PtAlO2 [R-3m, No. 166] by PBEsol -> cell volume per atom 10 A^3/atom